First-principles data

* loss of one H atom from adsorbed (CH3)3CNH2 to the Mo(321) surface, leaving (CH3)3CNH* and H*: harmonic transition-state theory on r2SCAN+rVV10//rev-vdW-DF2 (remark: the same calculation in rev-vdW-DF2 missed its lab check on barriers) base-10 logarithm of the forward reaction rate constant in s⁻¹ at 200 °C 7.2, base-10 logarithm of the forward reaction rate constant in s⁻¹ at 300 °C 8.3, base-10 logarithm of the forward reaction rate constant in s⁻¹ at 400 °C 9.1, log10 of the site-normalized backward rate constant in s⁻¹ at unit coverages, 300 °C -4.7, common logarithm of the reaction probability per molecule striking the surface from the gas at 300 °C 0.0
* hydrogenation of the surface acac ligand to Hacac* by H2O*, leaving OH*, on Ni(111), Hacac: acetylacetone (enol), acac: acetylacetonate: harmonic transition-state theory on rev-vdW-DF2 (remark: this method missed its lab check on barriers) lg(kf/s⁻¹) at 200 °C, site-normalised, unit coverages 10.8, lg(kf/s⁻¹) at 300 °C, site-normalised, unit coverages 10.9, lg(kf/s⁻¹) at 400 °C, site-normalised, unit coverages 11.0, log10 of the site-normalized backward rate constant in s⁻¹ at unit coverages, 300 °C 12.2
* the reaction Al(N(CH3)2)(EtCp)* → Al(N(CH3)2)* + (EtCp)* on Al/Ir-terminated IrAl(110): harmonic transition-state theory on r2SCAN+rVV10//rev-vdW-DF2 (remark: the same calculation in rev-vdW-DF2 missed its lab check on barriers) base-10 logarithm of the forward reaction rate constant in s⁻¹ at 200 °C 8.3, base-10 logarithm of the forward reaction rate constant in s⁻¹ at 300 °C 9.2, base-10 logarithm of the forward reaction rate constant in s⁻¹ at 400 °C 9.9, log10 of the site-normalized backward rate constant in s⁻¹ at unit coverages, 300 °C 8.6
* SiHF* decomposition to SiF* + H* on the Si termination of C49-TiSi2(021) in the a < c < b cell setting: harmonic transition-state theory on rev-vdW-DF2 (remark: this method missed its lab check on barriers) base-10 logarithm of the forward reaction rate constant in s⁻¹ at 200 °C 11.2, base-10 logarithm of the forward reaction rate constant in s⁻¹ at 300 °C 11.5, base-10 logarithm of the forward reaction rate constant in s⁻¹ at 400 °C 11.8, log10 of the site-normalized backward rate constant in s⁻¹ at unit coverages, 300 °C 7.0
* reaction Ir(CH3C(O)CHC(CH2)O)* → Ir* + CH3C(O)CHC(CH2)O* on Si-terminated IrSi(011) (axes b < a < c): harmonic transition-state theory on rev-vdW-DF2 (remark: this method missed its lab check on barriers; the surface itself rearranges; the barrier may be too low, as DFT didn't follow the whole path; DFT didn't follow the whole path) base-10 logarithm of the forward reaction rate constant in s⁻¹ at 200 °C 1.8, base-10 logarithm of the forward reaction rate constant in s⁻¹ at 300 °C 3.8, base-10 logarithm of the forward reaction rate constant in s⁻¹ at 400 °C 5.1, log10 of the site-normalized backward rate constant in s⁻¹ at unit coverages, 300 °C 3.4
* surface reaction Si2H6(ads) + Cl(ads) → SiH3SiH2(ads) + HCl(ads) on Si-terminated hexagonal MoSi2(10-11): harmonic transition-state theory on r2SCAN+rVV10//rev-vdW-DF2 (remark: the same calculation in rev-vdW-DF2 missed its lab check on barriers) lg(kf/s⁻¹) at 200 °C, site-normalised, unit coverages -5.9, lg(kf/s⁻¹) at 300 °C, site-normalised, unit coverages -2.7, lg(kf/s⁻¹) at 400 °C, site-normalised, unit coverages -0.5
* reaction Ru(PhEt)(chd)* → Ru(chd)* + PhEt* on Ru(0001) precovered with 10.1 H per nm², 1.59 nm² cell, PhEt: ethylbenzene, chd: 1,3-cyclohexadiene: harmonic transition-state theory on RPBE//rev-vdW-DF2 (remark: the search may have missed a lower arrangement of the layer; the path may rise further; only an estimate, as no saddle converged; may be too fast, as any rise to the separated fragments isn't counted; the reactant is unbound in this method, so this means little) base-10 logarithm of the forward reaction rate constant in s⁻¹ at 200 °C -2.8, base-10 logarithm of the forward reaction rate constant in s⁻¹ at 300 °C -0.1, base-10 logarithm of the forward reaction rate constant in s⁻¹ at 400 °C 1.8
* Mo(NH3)F5* → Mo(NH3)F4* + F* on the Mo/N-terminated β-Mo2N(001) surface: harmonic transition-state theory on optB88-vdW//rev-vdW-DF2 (remark: the same calculation in rev-vdW-DF2 missed its lab check on barriers) base-10 logarithm of the forward reaction rate constant in s⁻¹ at 200 °C 11.3, base-10 logarithm of the forward reaction rate constant in s⁻¹ at 300 °C 11.7, base-10 logarithm of the forward reaction rate constant in s⁻¹ at 400 °C 11.9, log10 of the site-normalized backward rate constant in s⁻¹ at unit coverages, 300 °C -5.5
* reaction (Cp)* → cyclo[CCHCHCHCH]* + H* on Rh(111) precovered with 9.9 O per nm², periodic surface cell of 1.01 square nanometres: harmonic transition-state theory on r2SCAN+rVV10//rev-vdW-DF2 (remark: the same calculation in rev-vdW-DF2 missed its lab check on clean surfaces' barriers; the layer rearranges into a higher form than its reference, and a lower one may exist; the search may have missed a lower arrangement of the layer; the slab's lower magnetic state isn't used) base-10 logarithm of the forward reaction rate constant in s⁻¹ at 200 °C -2.8, base-10 logarithm of the forward reaction rate constant in s⁻¹ at 300 °C 0.1, base-10 logarithm of the forward reaction rate constant in s⁻¹ at 400 °C 2.2, log10 of the site-normalized backward rate constant in s⁻¹ at unit coverages, 300 °C 10.8
* Ni(PF3)4* → Ni(PF3)3* + PF3* on Al/Ni-terminated NiAl(110): harmonic transition-state theory on RPBE//rev-vdW-DF2 (remark: the reactant is unbound in this method, so this means little) base-10 logarithm of the forward reaction rate constant in s⁻¹ at 200 °C -1.8, base-10 logarithm of the forward reaction rate constant in s⁻¹ at 300 °C 0.9, base-10 logarithm of the forward reaction rate constant in s⁻¹ at 400 °C 2.9
* reaction Ta(N(CH3)2)5* + H* → Ta(N(CH3)2)4* + HN(CH3)2* on Al-terminated Al3Ta(110): harmonic transition-state theory on optB88-vdW//rev-vdW-DF2 (remark: the same calculation in rev-vdW-DF2 missed its lab check on barriers; the saddle is only one stage's, and another may be higher; a lower minimum lies just before the saddle; DFT didn't follow the whole path) lg(kf/s⁻¹) at 200 °C, site-normalised, unit coverages 3.1, lg(kf/s⁻¹) at 300 °C, site-normalised, unit coverages 4.7, lg(kf/s⁻¹) at 400 °C, site-normalised, unit coverages 5.9
* the reaction Ti(CH3CH(CH3)O)3(CH3C(CH3)O)* → Ti(CH3CH(CH3)O)3* + CH3C(CH3)O* on N/Ti-terminated TiN(100): harmonic transition-state theory on rev-vdW-DF2 (remark: this method missed its lab check on barriers) base-10 logarithm of the forward reaction rate constant in s⁻¹ at 200 °C -0.9, base-10 logarithm of the forward reaction rate constant in s⁻¹ at 300 °C 2.1, base-10 logarithm of the forward reaction rate constant in s⁻¹ at 400 °C 4.2, log10 of the site-normalized backward rate constant in s⁻¹ at unit coverages, 300 °C 9.5
* the reaction W(CO)* → W* + CO* on Si-terminated tetragonal WSi2(112): harmonic transition-state theory on RPBE//rev-vdW-DF2 base-10 logarithm of the forward reaction rate constant in s⁻¹ at 200 °C -3.7, base-10 logarithm of the forward reaction rate constant in s⁻¹ at 300 °C -1.0, base-10 logarithm of the forward reaction rate constant in s⁻¹ at 400 °C 0.9, log10 of the site-normalized backward rate constant in s⁻¹ at unit coverages, 300 °C 12.5
* reaction ring-C6* → chain-C6* on Ru/Si-terminated CsCl-type RuSi(110), chain-C6: a chain of bare carbon atoms, ring-C6: a ring of bare carbon atoms: harmonic transition-state theory on RPBE//rev-vdW-DF2 (remark: the surface itself rearranges) base-10 logarithm of the forward reaction rate constant in s⁻¹ at 200 °C -2.0, base-10 logarithm of the forward reaction rate constant in s⁻¹ at 300 °C 0.8, base-10 logarithm of the forward reaction rate constant in s⁻¹ at 400 °C 2.7
* formation of surface-bound cyclopentadiene (C5H6) and H from adsorbed cyclo[CH2CH2CHCHCH] on the Si termination of NiSi2(111): harmonic transition-state theory on RPBE//rev-vdW-DF2 (remark: the barrier may be too low, as DFT didn't follow the whole path) base-10 logarithm of the forward reaction rate constant in s⁻¹ at 200 °C 4.5, base-10 logarithm of the forward reaction rate constant in s⁻¹ at 300 °C 6.2, base-10 logarithm of the forward reaction rate constant in s⁻¹ at 400 °C 7.4, log10 of the site-normalized backward rate constant in s⁻¹ at unit coverages, 300 °C 6.7
* elementary step CHNH* + * → HCN* + H* on Mo3Si(110) with Si termination: harmonic transition-state theory on RPBE//rev-vdW-DF2 base-10 logarithm of the forward reaction rate constant in s⁻¹ at 200 °C 0.2, base-10 logarithm of the forward reaction rate constant in s⁻¹ at 300 °C 2.6, base-10 logarithm of the forward reaction rate constant in s⁻¹ at 400 °C 4.2, log10 of the site-normalized backward rate constant in s⁻¹ at unit coverages, 300 °C 6.5